DFT results

Formula, Symmetry, System, Functional, Remark, Result
AlAg2F5, Immm, "(001) facet, slab: large", the study of adsorption in HSE06+D4 (starting from r²SCAN+rVV10's structures), -, HSE06-D4 adsorption energy of CO -0.50 eV
NiMgNd2O6, P2_1/c, -, DFT (r2SCAN), -, bulk modulus K 160 GPa
Rh2CuKSe4, R3m, -, r²SCAN+rVV10, -, density 6.32 g/cc; energy above the convex hull of competing phases 85 meV per atom; cohesive energy 4.00 eV atom⁻¹
Sr2Cu3NbO6, P63/mcm, (10-10) surface, DFT (r2SCAN), -, surface energy γ 0.64 J m-2
CuMgBeAlS4, P21/c, -, DFT (r2SCAN), -, net magnetization 0.00 Bohr magnetons per atom
Pt3Ni, R-3m, -, DFT (r2SCAN), -, elastic shear modulus 73 GPa; Young's modulus 199 GPa
Y2O2S, P6_3/mmc, -, DFT (r2SCAN), -, formation enthalpy -3.51 eV atom⁻¹
Mg26AgSe26At, R3m, (20-25) facet, DFT (r2SCAN), may be polar, surface energy γ 0.66 J m-2
Zn3MgO4, Pmc2_1, -, r²SCANh, -, net magnetization 0.00 Bohr magnetons per atom
Be2RbI5, P31m, -, r²SCAN+rVV10, -, formation enthalpy -0.92 eV atom⁻¹
ScNi4As2, P42/mnm, -, DFT (r2SCAN), -, cell volume per atom 13.1 Å^3/atom
Si7O4N2, P2_1, -, hybrid DFT (HSE06), -, computed energy band gap 2.40 eV
Hf10Pt3B17, Amm2, -, DFT (r2SCAN), -, cell volume per atom 11.0 Å^3/atom
CoFeZr, Imma, (110) facet, DFT (r2SCAN), -, work function 3.79 eV
TaHfZn7O4N5, Cc, (010) facet, the study of adsorption in HSE06+D4 (starting from r²SCAN's structures), -, C adsorption energy (HSE06+D4) 4.07 eV
Ag10Te, I4/mmm, -, "r²SCAN+rVV10, for its lowest face", -, surface energy γ 0.16 J m-2; WF 4.65 eV